Computed values

When monoclinic Ca2YNbO6 (Cc, No. 9) is calculated with DFT-r2SCAN (remark: doubtful), the reciprocal of the direction-averaged inverse hole effective mass is 5.604 m0.

When TiVO4 (P21/c) (-1.5% biaxial strain in the (001) plane) is calculated with DFT (LDA), the magnetic moment is 0.17 μ_B/atom.

We ran DFT-PBE on Ca2FeMoBi4 (P-4m2) (at 4.5 GPa) and found that its average volume per atom is 24.5 Å³/atom.

We ran AM05 on tetragonal HfO2 ([100], [001] shear strain component = +1.5%) and found that its strain energy Es is 0.179 meV atom⁻¹ and its tangential stress is 0.348 GPa.

We ran DFT-PBEsol on monoclinic LiAgF2 (Cm, No. 8) (under uniaxial strain of -2.4% in the [100] direction, other dimensions fixed) (remark: doubtful: the differences between the cells may be largely numerical noise or rounding) and found that its reciprocal of the direction-averaged inverse hole effective mass is 7.180 m0.

We ran DFT-PBEsol on BaSrTi2O6 (Amm2) (+2.4% biaxial strain in the (001) plane) and found that its softest optical mode frequency at q = 0 (negative if unstable) is -201.6 cm^-1.

We ran SevenNet-0 (machine-learned potential) on rhombohedral In2AlGaO6 (R3, No. 146) (-3% equibiaxial strain in (0001), other strain components zero) and found that its strain energy Es is 29.40 meV atom⁻¹ and its mean in-plane normal stress in the tension-positive convention is -15.22 GPa.

When orthorhombic Na2CrO2 (Immm, No. 71) is calculated with DFT-PBEsol, the average volume per atom is 13.4 Å³/atom.